First-principles data

CH2C adsorbed on Ir(111) with an N precoverage of 3.9 nm⁻², surface cell area 1.03 nm² by rev-vdW-DF2 -> shortest C–Ir bond length between adsorbate and surface 1.99 Å, d(C–C) in the adsorbate 1.41 Å, intramolecular C–H bond length of the adsorbed species 1.09 Å
ordered Hf0.5Zr0.5O2 (Pc, No. 7), N_O-W_Hf pair, polar orthorhombic phase, Hf and Zr in alternate (001) planes, charge -1, spin 1, on the O site with 2 Hf and 2 Zr at a mean 2.19 Å, about C1 symmetry, nucleus: Zr with 6 O at 2.07 to 2.27 Å and 1 N at 2.09 Å, 3.4 Å from the atom with the most spin by DD-PBE0 on HSE06 geometries (remark: not checked against measurements) -> ⁹¹Zr nuclear quadrupole coupling constant (NQCC) 29.1 MHz
corundum (aluminum oxide), Cl_O-Y_Al pair, charge 0, spin 1/2, about C1 symmetry, nucleus: Al with 6 O at 1.83 to 2.02 Å, 2.89 Å from the atom with the most spin by HSE (remark: this charge is never the stable one) -> local spin population from Voronoi analysis 0.008 electrons, net s-electron spin within the atom's projector augmented-wave sphere 0.002 electrons, integrated d spin density inside the atomic PAW sphere 0.003 electrons
a Ge dangling bond (backed by three Ge) near the interface of GeO2 on Ge(001), 1.5 Å into the Ge from interface 2, total charge -1, reaction: Ge-H → bare Ge + H in a nearby bond by HSE (remark: one path at one site in one model; the bonds that change differ from those named; the products have a lower arrangement; not checked against measurements) -> energy of the final state relative to the neutral passivated site alone and an electron at the conduction edge of Ge 1.41 eV
amorphous InGaZnO_x (In/Ga/Zn molar ratio 3/1/1), O atom (of a hydroxyl; neighbours Ga at 1.96 Å (which has 6 O), In at 2.14 Å (5 O); H at 0.981 Å; 0.98 Å from the defect) at an O vacancy holding two H (charge +2; as one H on metal and a hydroxyl; the missing O was bonded to 2 In and 1 Ga; nearest metals Ga at 1.7 Å, In at 2.3 Å, In at 2.9 Å, In at 3.3 Å and Zn at 3.4 Å) by r²SCAN (remark: not checked against measurements; a learned potential made the glass; includes a lasting rearrangement of the glass; without the cell's charged background, about 0.2 eV higher per unit of positive charge; with the core hole its sign may differ) -> initial-state O 1s core-level binding energy shift relative to the O average in the defect-free film 0.89 eV, change in the atom's initial-state O 1s binding energy on introducing the defect 1.04 eV
gas-phase ligand exchange between BBr3 and SiH2I2 to form BBr2I and SiH2BrI by PW6B95-D3(BJ)//ωB97X-D3(BJ) (remark: not checked against measurements) -> enthalpy change of the reaction at 298 K 6.2 kJ mol⁻¹
h-boron nitride, Be_B-C_B pair, at the measured lattice, charge 0, atom: N with 1 C at 1.33 Å, 1 B at 1.46 Å and 1 Be at 1.59 Å, 1.3 Å from the defect by HSE06 ΔSCF on r2SCAN geometries (remark: such values missed their lab check) -> EB(N 1s) − EB(N 1s, perfect crystal) 0.41 eV
Ge(100)-(2×1), with one H on each dimer atom, etch step (*Ge)2(*GeH)Ge• + CCl4(g) → (*Ge)2(*GeH)GeCl + CCl3(g) (the dangling bond taking Cl from CCl4), 1.28 nm² cell by r2SCAN+rVV10 (remark: this method missed its lab check on barriers; semilocal DFT tends to lower or remove radicals' barriers) -> E_act (adsorbed reactants → TS) 0.01 eV, E(TS) − E(separated reactants) -0.31 eV, ΔE‡_rev (adsorbed products → TS) 0.90 eV, overall reaction barrier, taken as the greatest climb from any state to a later one on the energy profile including desorption 0.23 eV
amorphous InGaO_x (In/Ga = 1/2), O atom (bonded to 3 Ga; 3.95 Å from the defect) at interstitial H (charge +1; as a hydroxyl; nearest metals Ga at 2.4 Å, In at 2.6 Å, In at 2.7 Å, In at 3.0 Å and Ga at 3.1 Å) by LAK on r2SCAN geometries (remark: such values missed their lab check; a learned potential made the glass) -> ¹⁷O NMR quadrupolar coupling parameter C_Q 4.67 MHz
reaction of HfHF3 with H2 to form HfH2F2 and HF in the gas phase by r2SCAN-D4//ωB97X-D3(BJ) (remark: the same calculation in ωB97M-V missed its lab check on transition metals' reaction enthalpies) -> enthalpy change of the reaction at 298 K 231.9 kJ mol⁻¹
intact Si-O bond near the interface of amorphous SiO2 on (-201) β-Ga2O3, 1.7 Å into the amorphous SiO2 from interface 1, total charge 0, reaction: Si-O + H2 → Si-H + H-O by HISS (remark: one path at one site in one model; the bonds that change differ from those named; an end point may not be fully relaxed; not checked against measurements) -> EFS relative to neutral site + H2(g) 0.17 eV
bixbyite indium(III) oxide, N_O-V_In pair, 6-fold O-coordinated In site, mean distance 2.19 Å, total magnetic moment 0 μB for q = +2 and 1 μB for q = +1 by DD-r2SCAN (remark: it has rearranged away from the named sites; one charge is never the lowest (negative U); from an extrapolated curve; such values missed their lab check) -> reorganization energy in charge state +1, from the optimized geometry of charge state +2 1.65 eV, Huang–Rhys factor on the q = +1 potential energy surface, starting from the q = +2 structure 41
the reaction SiH2N(CH3)2* → N(CH3)2* + SiH2* on Si/Ti-terminated Ti5Si3(0001) by harmonic transition-state theory on RPBE//rev-vdW-DF2 (remark: the program warned about an electronic state) -> log10(kf/s⁻¹) at 200 °C 1.0, log10(kf/s⁻¹) at 300 °C 3.2, log10(kf/s⁻¹) at 400 °C 4.8, log10 of the backward rate constant in site⁻¹ s⁻¹ at 300 °C and unit coverages 6.5
Si–O scission (cluster: Si(CH3)F2-OSiH3, model for: low-k SiCOH, etchant: aq. HF with H3O⁺), 1 M pre-complexed etchant, +3 explicit H2O, associative route, alternative to the lowest route found by PBE0-D3(BJ)/SMD//B3LYP-D4 (remark: this method missed its lab check) -> largest free energy barrier at 25 °C measured from the reactants or any preceding minimum 72.1 kJ mol⁻¹
zinc-blende InSb (F-43m), I on Sb's site by HSE (remark: this method missed its lab check) -> highest stable charge state 2 e, lowest charge state that is stable 0.00 e
amorphous InGaZnO_x (In/Ga/Zn molar ratio 1/2/1), O atom (bonded to 1 In, 2 Ga and 1 Zn; 3.56 Å from the defect) at interstitial H (charge +1; as a hydroxyl; nearest metals Ga at 2.3 Å, In at 2.6 Å, Ga at 2.8 Å, Ga at 2.8 Å and Ga at 2.9 Å) by HSE06 on r2SCAN geometries (remark: such values missed their lab check; a learned potential made the glass) -> ¹⁷O NMR quadrupolar coupling parameter C_Q 3.28 MHz
amorphous InGaZnO_x (In/Ga/Zn molar ratio 1/4/1), Ga atom (neighbours O at 1.81, 1.81 and 1.84 Å; H at 1.57 Å; nearest metal Ga at 3.01 Å; 1.57 Å from the defect) at interstitial H (charge -1; as H on metal; nearest metals Ga at 1.6 Å, Ga at 1.8 Å, Zn at 2.8 Å, Ga at 3.1 Å and In at 3.2 Å) by LAK ΔSCF on r2SCAN geometries (remark: not checked against measurements; a learned potential made the glass; usually not the lowest form at this charge; without the cell's charged background, about 0.2 eV higher per unit of positive charge) -> ΔBE(Ga 2p) relative to the Ga mean in the defect-free film -0.39 eV
substitutional Sb on the Si site 4.5 Å below the Mo/Si-terminated (110) surface of tetragonal MoSi2 by RPBE on rescaled rev-vdW-DF2 geometries (remark: the same calculation in rev-vdW-DF2 missed its lab check on pure metals) -> substitutional incorporation energy (Sb source: gaseous SbH3 minus 3/2 H2, Si sink: crystalline Si) 1.17 eV
reaction Co(acac)3* → Co(acac)2* + acac* on Si-terminated CoSi2(111) precovered with 4.0 Si per nm², 1.49 nm² cell, acac: acetylacetonate by optB88-vdW//rev-vdW-DF2 (remark: the same calculation in rev-vdW-DF2 missed its lab check on clean surfaces' barriers; DFT didn't follow the whole path; it binds differently on the clean surface; the clean surface's cell may differ in width; the clean surface's value is doubtful) -> transition-state destabilisation relative to the clean surface, both energies referenced to the gas (positive = less stable) -0.91 eV
4H-silicon carbide, Mg_Si-C_i pair, lowest-energy configuration for each charge state by HSE (remark: not checked against measurements) -> minimum eigenvalue of the elastic dipole tensor P(q = -1), electron chemical potential at the VBM (positive for a defect that expands the host) 15.0 eV, middle principal elastic dipole moment at charge -1, Fermi level at VBM (sign convention: positive expands the crystal) 23.3 eV, elastic dipole tensor, max. principal value (q = -1, EF at VBM, > 0 for expansion) 38.6 eV
tetragonal vanadium trialuminide (VAl3) (I4/mmm, No. 139), cleavage along the (110) plane, D0₂₂ structure, non-symmetric cleavage between layers 1.32 Å apart (Al termination vs V,Al termination) by r²SCAN (remark: r2SCAN probably overstates the clean faces' magnetism) -> energy per unit area to pull the two half-crystals rigidly apart by 0.15 Å 0.129 J m-2, energy per unit area to pull the two half-crystals rigidly apart by 0.3 Å 0.445 J m-2, energy per unit area to pull the two half-crystals rigidly apart by 0.45 Å 0.864 J m-2, energy per unit area to pull the two half-crystals rigidly apart by 0.6 Å 1.307 J m-2, energy per unit area to pull the two half-crystals rigidly apart by 0.8 Å 1.837 J m-2, energy per unit area to pull the two half-crystals rigidly apart by 1.05 Å 2.404 J m-2
hexagonal titanium diboride (TiB2) (P6/mmm, No. 191), C bound to the B vacancy, C in 3-fold B coordination by r²SCAN -> closest C-B contact 1.70 Å, off-centre distance of carbon from the closest ideal boron site (vacated) 0.00 Å
amorphous InGaO_x (In/Ga = 2/1), In atom (bonded to 6 O; 3.84 Å from the defect) at an O vacancy holding one H (charge -1; as H on metal; the missing O was bonded to 1 In and 2 Ga; nearest metals In at 1.5 Å, Ga at 2.1 Å, Ga at 2.1 Å, In at 3.2 Å and Ga at 3.4 Å) by HSE06 on r2SCAN geometries (remark: such values missed their lab check, which had only other elements; a learned potential made the glass; the structure isn't a minimum in HSE06; it may ionize in a larger cell; metals trap two of the electrons, and in HSE06 such forms are almost never as stable as charge +1) -> nuclear quadrupole interaction constant C_Q(¹¹⁵In) 351 MHz
Cl on O's site in amorphous In-Ga-Zn oxide (In:Ga:Zn = 1:3:2), mean over sites by HISS + transition-state theory with r2SCAN prefactors (remark: a learned potential made the glass; not checked against measurements; a lower hop is often missed; one hop doesn't show how mobile it is) -> log₁₀ of the minimum-barrier Cl site-to-site hop rate (per s), charge +1, at 100 °C -7.5, log₁₀ of the minimum-barrier Cl site-to-site hop rate (per s), charge +1, at 250 °C -1.5, log₁₀ of the minimum-barrier Cl site-to-site hop rate (per s), charge +1, at 400 °C 1.7